First-principles data

At the PBE level, GaAlAsP (space group Cm) (remark: doubtful: it includes the strain energy of another functional's geometry) shows an energy of mixing from GaAlAs2 and GaAlP2 in the Cm structure of 1.563 meV/atom.